Calculated properties

* Ge(100)-(2×1):H with H–Ge–Ge–H dimers, Cl atom (in Cl3Si; bonded to Si; one of 3 alike) of the adsorbed product of the step Ge-H* + SiCl4 → Ge-SiCl3* + HCl, adsorption density 0.78 nm⁻²: PBEsol ΔSCF on r²SCAN+rVV10 geometries (remark: not checked against measurements; the product may have lower forms) Cl 2p3/2 binding energy minus that of Cl bonded to Si in gaseous SiCl<sub>4</sub> -2.42 eV
* wurtzite zinc oxide [P6<sub>3</sub>mc], Ag<sub>Zn</sub>–Al<sub>Zn</sub> center, charge +1, spin 1/2, about C1 symmetry, nucleus: Zn with 4 O at 1.96 to 1.98 Å, 3.15 Å from the atom with the most spin: PBEsol on HSE06 geometries (remark: the sign means little, as η is near 1) ⁶⁷Zn quadrupolar coupling constant C<sub>Q</sub> -3.98 MHz
* clean Ge(001)-2×1, reaction GeH4(g) → GeH3* + H* (dissociative adsorption; GeH3 goes to the B atom and H to the Ge atom) at the two atoms of one dimer (bare Ge and bare B), 2.56 nm² cell: transition-state theory on RPBE//r²SCAN+rVV10 (remark: r2SCAN+rVV10 missed its lab check on barriers; a barrierless path may exist; one fragment hasn't reached its own site; the saddle may be that of another motion) log₁₀ of the rate of crossing the barrier from the gas, per free site, in s⁻¹, at p = 1 Torr and T = 300 °C 1.1, log₁₀ of the rate of crossing the barrier from the gas, per free site, in s⁻¹, at p = 1 Torr and T = 400 °C 1.5, log₁₀ of the rate of crossing the barrier from the gas, per free site, in s⁻¹, at p = 1 Torr and T = 500 °C 1.9
* monoclinic ZrO2 [P21/c], Ge on Zr's site next to Mg on Zr's site, in its lowest form at each charge: DFT-HSE06 (remark: not checked against measurements) lowest principal elastic dipole moment at charge -2 and E<sub>F</sub> = E<sub>v</sub> (positive sign: defect expands the lattice) -13.8 eV, middle of the three eigenvalues of the elastic dipole P, charge state q = -2, Fermi level pinned at the VBM, P > 0 for expansion -4.0 eV, largest elastic dipole eigenvalue at charge -2, Fermi energy at the valence-band maximum (positive if the lattice expands) 3.0 eV